Within r²SCAN+rVV10, zinc- and titanium-codoped wurtzite AlN, with 8.33% and 8.33% of cation sites occupied, respectively ((0001) growth plane, +1% biaxial strain, disorder represented by a single quasi-random Al40Zn4Ti4N48 supercell) is found to have a mean Bader charge of Al of 2.50 e, a mean Bader charge of Zn of 1.10 e, a mean Bader charge of Ti of 2.05 e and a mean Bader charge of N of -2.34 e.
The reaction O-H* + MoO2(acac)2 → O-MoO(OH)(acac)2* (MoO2(acac)2 = bis(acetylacetonato)dioxomolybdenum) on amorphous MoO3 with an OH density of 4.1 nm⁻², as a model of native Mo oxide (in-plane cell area 1.46 nm²) was studied in rev-vdW-DF2//r²SCAN+rVV10 (remark: not checked against measurements; one patch of a glass that a learned potential made), where its reaction energy (from the separated reactants to the adsorbed products) equals -0.50 eV.
La-substituted m-phase Hf0.5Zr0.5O2 (P21/c) with a La cation fraction of 12.5% and a compensating O-vacancy fraction of 3.12% (epitaxially strained to the (001) plane of the polar phase at 0% biaxial strain, in its own lowest-energy orientation, single Hf14Zr14La4O62 SQS) was studied in r²SCAN+rVV10, where its volume per cation site equals 35.75 Å³ and its mean in-plane stress (positive if tensile) equals -1.4 GPa.
A Ce_Ga center in β-gallium(III) oxide (4i site, CN = 6 (O), mean d = 2.00 Å) was studied in r²SCAN with HSE06 band edges (remark: a further charge may be stable; not checked against measurements), where its highest stable charge equals 1 e and its lowest stable charge equals 0.00 e.
Ge on N's site in β-Si3N4 [P63/m] (on the N site with 3 Si neighbours at a mean 1.74 Å, net spin 1 μB at charge -2 and 0 μB at charge -3) was studied in r²SCAN (remark: it has rearranged away from the named sites; one charge is never the lowest (negative U); such values missed their lab check), where its emission width at 0 K (hole capture at charge -3) equals 0.78 eV.
A vacancy of B next to interstitial H in cubic BAs [F-43m] (in its lowest form at each charge) was studied in HSE06 (remark: not checked against measurements), where its transition level above valence band (-1/-2) equals 1.10 eV, its pressure coefficient of the transition level's height above the valence band (-1/-2) equals 5 meV/GPa and its pressure coefficient of the transition level's depth below the conduction band (-1/-2) equals -12 meV/GPa.
an isolated neutral B–Fe atom pair (vs. Ecm, classical scattering on the repulsive part of V(r), lowest state found) was studied in scalar-relativistic r²SCAN (remark: not checked against measurements), where its momentum-transfer cross section (at 100 eV) equals 1.72 Å², its momentum-transfer cross section (at 300 eV) equals 0.980 Å², its momentum-transfer cross section (at 1000 eV) equals 0.430 Å² and its momentum-transfer cross section (at 3000 eV) equals 0.174 Å².
The reaction Ga-O + HF → Ga-F + H-O of one molecule with one Ga-O bond in non-crystalline InGaZnO4 (at one 2 Å bond between the attacked Ga (bonded to 5 O) and the leaving O (bonded to 2 Ga and 2 In, at 93°, 100° and 121° to the bond), selected for its low transition state) was studied in PBE0-D3(BJ) on r²SCAN+rVV10 geometries (remark: a learned potential made the glass; the molecule splits at another bond first; the attacked bond doesn't fully break), where its theoretical gap of the cell at Γ (in the product) equals 3.37 eV.
An O atom (neighbours Zn at 2.01 Å (which has 4 O), Zn at 2.03 Å (4 O), In at 2.14 Å (5 O), In at 2.31 Å (4 O); 2.43 Å from the defect) at an O vacancy (charge 0; the missing O was bonded to 3 In and 1 Ga; nearest metals Ga at 1.6 Å, In at 1.9 Å, In at 2.4 Å, In at 2.4 Å and Ga at 3.5 Å) in amorphous In-Ga-Zn oxide (In:Ga:Zn = 2:1:2) was studied in HSE06 ΔSCF on r²SCAN geometries (remark: not checked against measurements; a learned potential made the glass), where its core-level O 1s binding-energy shift (relative to its element's mean in the defect-free film) equals -0.05 eV.
Within optB88-vdW//rev-vdW-DF2, Ru(dmbd)(CO)3 adsorbed on Al-terminated RuAl(100) precovered with 14.9 Al per nm² (1.61 nm² cell, dmbd: 2,3-dimethylbutadiene) (remark: the same calculation in rev-vdW-DF2 missed its lab check on clean surfaces; an adsorbed state may be short-lived; the layer is metastable) is found to have an adsorption energy (negative if bound) of -1.14 eV and a change in adsorption energy from the clean surface (positive if weaker) of 0.31 eV.
Within ωB97M-V/C-PCM//B3LYP-D4, the aqueous cleavage of the Si-O bond of Si(OH)3-OZr(OH)3 (a cluster model of a silicate of Zr) by water (3 further explicit waters, in pure water, associative path) (remark: this method missed its lab check; includes the metal's uptake of water; the metal may hold too few waters; forms with a further bridge, which can be much lower, were left out) is found to have a Gibbs energy of the reactant complex relative to the separated reactants (25 °C) of -67.4 kJ/mol, a Gibbs energy of the first transition state relative to the separated reactants (Si-O forms and H transfer, 25 °C) of 21.9 kJ/mol, a Gibbs energy of the intermediate relative to the separated reactants (adduct, 25 °C) of -10.7 kJ/mol, a Gibbs energy of the second transition state relative to the separated reactants (Si-O breaks, 25 °C) of 4.4 kJ/mol and a Gibbs energy of the product complex relative to the separated reactants (25 °C) of -34.7 kJ/mol.
SiH2N(CH3)2 on the mixed cobalt/silicon-terminated CoSi (100) surface was studied in r²SCAN+rVV10//rev-vdW-DF2 (remark: the same calculation in rev-vdW-DF2 missed its lab check; the slab's lower magnetic state isn't used), where its formation energy (against CH4(g), NH3(g), SiH4(g) and H2(g)) equals -0.58 eV.